| Crystal | Space group | System | Method | Remark | Result |
|---|---|---|---|---|---|
| surface decomposition of CH2CHCH2* to CH2CHCH* + H* on the Al termination of Ni2Al3(10-11) | - | - | r²SCAN+rVV10//rev-vdW-DF2 | not checked against measurements | reaction energy with each species adsorbed separately 0.07 eV |
| Zn diffusion along the coincidence interface of Ru(0001) with Si-terminated 3C-SiC(111) | - | near-coincidence 4:3 cell, rotated through 30°, SiC layer under 1.4% and 1.4% in-plane strain | RPBE | the same calculation in r2SCAN missed its lab check; an idealized interface | Em of the substitutional Zn–Ru vacancy pair along [2-1-10] 1.69 eV; Em of the substitutional Zn–Ru vacancy pair along [01-10] 1.69 eV; migration energy of the Zn interstitial or interstitialcy along [2-1-10] 1.19 eV; migration energy of the Zn interstitial or interstitialcy along [01-10] 1.19 eV |
| free-standing single-layer hexagonal BN | - | recoil ejection of N from the surface, cell 4.06 nm², 0 K, highest N in the slab (3 N-B bonds to the surface) recoiling with 21.58 eV at 50° from the outward normal, azimuth random and open, single trajectory | r²SCAN molecular dynamics | - | normal translational energy En of N at time 5.01 fs 8.84 eV; normal translational energy En of N at time 9.82 fs 7.81 eV; normal translational energy En of N at time 14.78 fs 6.24 eV; normal translational energy En of N at time 20.58 fs 4.45 eV; normal translational energy En of N at time 27.78 fs 2.63 eV; normal translational energy En of N at time 37.45 fs 1.41 eV |
| Si-I | - | H-S pair (H_i–S_Si), charge 0, spin 1/2, about C3v symmetry, nucleus: S with 3 Si at 2.33 to 2.34 Å, part of the defect, 2.33 Å from the atom with the most spin | r²SCAN on HSE06 geometries | the cell is far too small for this state; the isotropic part lacks core polarization | ³³S hfcc a_iso 160 MHz; ³³S axial hyperfine coupling constant b (where A∥ = a + 2b) 2.99 MHz |
| surface reaction Si2H6(ads) + I(ads) → SiH3SiH2(ads) + HI(ads) on Si-terminated TiSi(210) (lattice parameters b < c < a) | - | - | harmonic transition-state theory on optB88-vdW//rev-vdW-DF2 | the same calculation in rev-vdW-DF2 missed its lab check on barriers; only an estimate, as no saddle converged | common logarithm of the rate constant of the back reaction in s⁻¹ per site, at 300 °C and unit coverages 8.7 |
| F-modified Al(100) (3.1 F nm⁻² added to the bare surface) | - | recoil ejection of AlF from the surface, AlF with 3 Al-F bonds to the surface given a translational kick straight out along the normal, its Al starting 1.62 Å under the highest atom, in a 1.27 nm² cell at 0 K | r²SCAN molecular dynamics | not checked against measurements | estimated final outward KE of escaped AlF3 following a recoil of 8.665 eV 0.03 eV |
| surface reaction AlClF_ads → AlF_ads + Cl_ads on RuAl(110), Al/Ru termination | - | - | rev-vdW-DF2 | this method missed its lab check | Ea from the adsorbed reactant 0.13 eV |
| monoclinic ZrO2 | - | Si-Mg pair (Si_Zr–Mg_Zr), charge -1, spin 1/2, about C1 symmetry, nucleus: Zr with 7 O at 2.04 to 2.30 Å, 2.15 Å from the atom with the most spin | PBEsol on HSE06 geometries | this charge is never the stable one; the isotropic part lacks core polarization | b(⁹¹Zr) (axial hf coupling, A∥ = a + 2b) -0.73 MHz |
| amorphous Ga-Zn mixed oxide with a molar Ga-to-Zn ratio of 5:1 | - | Zn atom (bonded to 4 O; 2.82 Å from the defect) at interstitial H (charge -1; as H on metal; nearest metals Zn at 1.7 Å, Ga at 1.7 Å, Zn at 2.8 Å, Ga at 3.1 Å and Ga at 3.1 Å) | DFT-r2SCAN | such values missed their lab check; a learned potential made the glass; usually not the lowest form at this charge | ⁶⁷Zn quadrupole coupling constant (C_Q) -17.0 MHz; asymmetry parameter η of the electric field gradient tensor 0.70 |
| regular Si atom (as a self-trapping site) near the interface of SiO2 on Si(001) (model 2) | - | 2.2 Å into the amorphous SiO2 from interface 2, at a site bonded to 4 O, Fermi level at the VBM of Si | DFT-HSE06 | one site in one model; not checked against measurements | formation energy from the neutral site as built, charge 0 0.00 eV |
| Al6Re | No. 63 | vacancy-N pair (v_Al–N_i), vacancy on the 8e Al site, in a hole beside the vacant site | DFT-r2SCAN | another form may be the real one | defect relaxation volume (224-site supercell) 8.2 Å^3; nearest defect atom–Al distance 1.80 Å; d(N–vac) 2.96 Å |
| InAl3P4 | P-43m | W on In's site, an ordered alloy | DFT-HSE06 | a charge may not be stable | q_max (stable charge states) 2 e |